First-principles data

Ge2As3P (101) (Pmm2, No. 25)
functional: r²SCAN
remark: may be polar
surface energy: 0.4 J/m2

CuAsTeSe (P21/c), (100) surface
functional: r²SCAN
surface energy: 0.0 J/m2

Re6OsIr (10-10) (P-3m1, No. 164)
functional: r²SCAN
surface energy: 3.1 J/m2

ScMnRh2 (110) (P4/mmm, No. 123)
functional: r²SCAN
surface energy: 1.9 J/m2

LiGa2Al (111) (P4/mmm, No. 123)
functional: r²SCAN
surface energy: 0.7 J/m2

AlSn6O8 (110) (F-43m, No. 216)
functional: r²SCAN
surface energy: 0.5 J/m2

P2O5 (Pnma), (112) surface
functional: r²SCAN
surface energy: 0.5 J/m2

HfTi2Nb3 (30-1) (C2/m, No. 12)
functional: GGA-PBEsol
surface energy: 2.0 J/m2

GeTe (R-3m), (0001) surface
functional: r2SCAN+rVV10
surface energy: 0.1 J/m2

MgAl2Ti3O10 (Amm2), (010) surface
functional: r²SCAN
surface energy: 1.1 J/m2

AgHgInS3 (100) (C2221, No. 20)
functional: r2SCAN+rVV10
surface energy: 0.3 J/m2

MgBeTe2 (114) (I-42d, No. 122)
functional: r2SCAN+rVV10
surface energy: 0.7 J/m2

CdAlSiAs3 (011) (C2221, No. 20)
functional: r²SCAN
surface energy: 0.7 J/m2

Rb2Pt3S4 (001) (Fmmm, No. 69)
functional: r²SCAN
surface energy: 0.1 J/m2

Y2Sc2Te3Se2S2 (10-1) (P2/m, No. 10)
functional: r²SCAN
surface energy: 0.3 J/m2

ZnBeTe2 (010) (Pna21, No. 33)
functional: r2SCAN+rVV10
surface energy: 0.5 J/m2